Within HSE06, neutral antisite Al on the Sc sublattice (AlSc) in AlScCl6 (R3) (calculated in a cell of 32 atoms) is found to have a calculated largest Eg near the Fermi energy of 5.285 eV and a calculated energy gap between occupied and unoccupied states of 5.285 eV.
Within PET-OMat-S (machine-learned potential), SnGe3S2Se2 (R3m) is found to have an atomic volume of 24 A^3/atom.